Relaxed structures from a DFT study of these cases:
- B on Si's site with added H near the interface of SiO2 on Si(001)
- B on Si's site near the interface of SiO2 on Si(001)

They can include metastable forms and reference structures, such as a clean host or a free molecule. Learned potentials proposed many of the starting structures, and made any amorphous part.

A periodic cell (BH7O86Si165), relaxed in HSE06:
259
Lattice="12.1738 0 0 0 12.1738 0 -0.3008 0.1299 29.8115" pbc="T T T"
O 0.965 8.345 0.041
O 5.982 6.095 0.144
Si 9.364 11.275 0.14
O 3.823 1.39 0.259
Si 2.461 8.966 0.424
O 10.423 10.124 0.521
Si 2.271 0.935 0.573
Si 5.301 1.927 0.732
Si 4.492 5.569 0.655
Si 7.468 6.639 0.706
Si 11.724 7.699 0.663
Si 7.121 10.587 0.667
Si 11.91 3.924 0.774
Si 9.565 3.306 0.934
O 9.866 0.339 1.033
Si 2.328 10.995 1.71
Si 3.518 7.352 1.842
Si 6.113 0.091 1.969
Si 1.12 2.446 1.98
Si 12.103 5.889 2.012
Si 7.209 8.612 1.967
Si 10.91 9.455 1.955
Si 4.826 3.751 2.09
Si 8.417 4.987 2.07
Si 9.66 1.413 2.25
Si 0.521 10.438 3.19
Si 4.167 11.576 3.185
Si 2.923 3.155 3.339
Si 1.769 6.652 3.284
Si 5.322 8.027 3.258
Si 6.645 4.296 3.436
Si 10.251 5.573 3.413
Si 9.043 9.123 3.365
Si 7.808 0.702 3.468
Si 11.586 1.792 3.473
Si 3.53 1.239 4.6
Si 1.137 8.57 4.553
Si 10.877 3.692 4.71
Si 2.364 4.926 4.747
Si 5.982 6.194 4.652
Si 4.75 9.815 4.654
Si 8.452 10.989 4.715
Si 7.204 2.493 4.817
Si 9.652 7.364 4.776
Si -0.047 12.125 4.753
Si 5.327 1.843 6.041
Si 11.523 8.013 6.016
Si 2.928 9.169 5.996
Si 6.593 10.383 6.03
Si 1.757 0.64 6.065
Si 9.076 3.068 6.097
Si 0.519 4.301 6.068
Si 4.202 5.538 6.06
Si 7.79 6.764 6.06
Si 10.27 11.602 6.094
Si 5.984 0.031 7.395
Si 1.095 2.471 7.444
Si 4.772 3.681 7.398
Si 8.379 4.9 7.388
Si -0.042 6.174 7.361
Si 3.558 7.359 7.396
Si 7.194 8.572 7.424
Si 10.882 9.78 7.434
Si 2.354 10.981 7.397
Si 9.704 1.274 7.474
Si 10.194 5.724 8.61
Si 7.824 0.653 8.739
Si 2.952 3.084 8.75
Si 6.592 4.265 8.78
Si 1.75 6.725 8.773
Si 5.38 7.94 8.779
Si 9.035 9.17 8.771
Si 0.529 10.415 8.772
Si 4.172 11.581 8.759
Si 11.457 1.98 8.913
H 10.777 4.503 9.493
Si -0.071 0.075 10.13
Si 3.58 1.257 10.1
Si 7.306 2.476 10.131
Si 2.298 4.865 10.131
Si 5.956 6.085 10.135
Si 1.114 8.558 10.096
Si 4.782 9.769 10.121
Si 8.439 11.016 10.108
Si 9.608 7.349 10.169
B 10.979 3.451 10.29
Si 5.431 1.855 11.436
Si 9.247 3.116 11.367
Si 0.418 4.165 11.388
Si 2.946 9.128 11.442
Si 1.761 0.654 11.489
Si 4.126 5.471 11.512
Si 7.791 6.652 11.512
Si 11.486 7.906 11.466
Si 6.614 10.393 11.458
Si 10.272 11.618 11.463
Si 9.694 1.307 12.799
Si 4.806 3.628 12.839
Si -0.049 6.03 12.758
Si 3.524 7.33 12.841
Si 7.185 8.539 12.776
Si 10.832 9.751 12.764
Si 2.335 10.95 12.764
Si 6.003 12.224 12.819
Si 1.175 2.477 12.878
Si 8.489 4.816 12.864
Si 7.84 0.754 14.138
Si 5.37 7.964 14.145
Si 8.986 9.188 14.106
Si 0.501 10.31 14.08
Si 4.146 11.545 14.114
Si 11.5 1.883 14.208
Si 6.603 4.206 14.236
Si 10.354 5.501 14.168
Si 1.718 6.658 14.205
Si 3.044 3.001 14.269
Si 9.721 7.39 15.411
Si 8.375 11.067 15.41
Si -0.1 12.135 15.413
Si 5.994 6.146 15.452
Si 1.05 8.513 15.524
Si 4.778 9.773 15.522
Si 3.585 1.085 15.609
Si 10.923 3.702 15.621
Si 2.503 4.88 15.581
Si 7.149 2.384 15.73
Si 7.947 6.585 16.628
Si 6.442 10.922 16.744
Si 10.282 11.413 16.709
Si 1.779 0.074 16.794
Si 2.836 9.323 16.783
Si 8.886 3.55 16.872
Si 0.686 4.301 16.912
Si 11.255 8.439 16.859
Si 5.531 1.035 16.979
Si 4.321 5.555 16.979
O 8.291 5.059 17.106
O 10.736 9.931 17.228
O 2.32 10.785 17.287
O 0.415 5.744 17.611
H 4.799 4.325 17.676
H 10.035 0.114 17.885
O 7.848 7.622 17.883
O 3.085 8.39 18.119
O 6.888 10.152 18.136
O 1.288 0.725 18.201
O 1.052 3.303 18.15
O 9.212 3.102 18.414
O 11.351 7.817 18.364
Si 4.163 7.281 18.624
Si 11.708 6.325 18.829
Si 7.034 8.676 18.786
O 5.547 8.067 18.937
Si 1.591 2.065 19.03
O 10.368 5.451 18.971
Si 4.607 1.322 19.197
O 3.201 2.173 19.23
Si 9.665 4.138 19.583
O 4.315 12.008 19.811
O 3.737 6.702 20.105
O 5.634 2.1 20.18
O 0.392 6.321 20.175
O 7.837 8.829 20.176
O 0.783 1.964 20.43
O 8.413 4.635 20.445
O 10.758 3.392 20.469
H 2.127 11.001 20.615
O 6.091 5.735 20.799
H 2.408 7.939 21.044
O 10.59 0.862 21.143
O 8.002 1.458 21.099
O 8.717 11.141 21.137
Si 3.46 11.39 21.068
Si 11.537 2.186 21.169
Si 4.712 6.353 21.374
Si 6.548 2.016 21.509
Si 7.275 4.917 21.528
Si 8.12 9.689 21.515
Si 0.538 6.953 21.648
Si 9.114 0.431 21.663
O 1.717 8.05 21.702
O 4.212 10.108 21.702
O 6.715 3.51 22.099
O 11.334 7.667 22.063
O 3.348 0.357 22.215
O 5.038 7.696 22.196
O 4.014 5.229 22.295
O 6.723 9.794 22.303
O 9.193 9.014 22.493
O 5.856 1.079 22.643
O 0.798 5.699 22.633
Si 5.235 9.249 22.592
O 11.777 2.653 22.698
O 7.774 5.808 22.784
Si 4.334 1.141 23.218
O 3.899 2.688 23.181
O 9.976 4.571 23.207
Si 10.385 8.236 23.219
O 9.043 0.522 23.279
Si 3.885 4.24 23.568
Si 11.013 3.508 23.838
Si 8.96 5.64 23.87
O 9.732 7.034 24.092
Si 1.087 5.317 24.163
O 11.259 9.154 24.233
O 5 9.417 24.193
O 2.47 4.523 24.275
O 11.305 0.242 24.488
Si 9.856 0.936 24.602
O 4.24 0.462 24.693
O 10.113 2.522 24.741
O -0.071 4.32 24.711
O 5.05 4.531 24.66
O 1.146 6.668 25.029
O 1.697 12.001 24.982
O 4.803 7.06 25.162
O 8.414 5.112 25.288
Si 5.434 8.513 25.468
O 7.056 8.511 25.638
Si 0.225 12.155 25.631
Si 11.175 9.372 25.843
Si 3.087 12.284 25.774
O 9.071 0.462 25.91
Si 4.95 5.615 25.857
O 9.588 9.418 26.128
O -0.244 10.742 26.306
Si 1.126 7.373 26.477
O 2.259 8.526 26.515
O 0.323 1.304 26.602
O 11.871 8.129 26.631
Si 8.072 9.277 26.647
O 2.914 1.397 26.75
O 6.287 5.735 26.74
O 3.303 11.013 26.741
Si 7.76 5.082 26.757
O 3.692 5.22 26.769
O 7.471 10.769 26.837
O 4.808 8.992 26.887
O 7.47 3.567 27.219
Si 8.292 12.113 27.202
Si 3.314 9.489 27.267
Si 1.566 1.927 27.482
O 1.758 3.548 27.641
O 1.404 6.204 27.582
O 7.29 1.055 27.778
Si 2.493 5.004 27.817
O 8.723 5.899 27.777
O 8.162 8.488 28.053
Si 7.295 2.53 28.434
O 9.326 11.744 28.387
Si 8.734 7.169 28.814
O 1.288 1.222 28.914
O 3.005 9.396 28.856
H -0.167 4.287 29.175
H 6.028 10.501 29.24
O 5.904 2.603 29.275
O 3.178 5.178 29.278
O 8.561 2.826 29.386
O 10.259 7.44 29.356
